Formula, Space group, Method, Remark, ΔEf [eV atom⁻¹]
KLu2NbO6, P21/c, DFT-PBEsol, -, -2.95
Hf8Co3Cu, C222, r²SCAN-L, doubtful: it includes the strain energy of another functional's geometry, -0.21
BaAg2SnSe4, I-42m, DFT-PBEsol, -, -0.69
Au2In2C3, R3m, WC, doubtful: it includes the strain energy of another functional's geometry, 1.35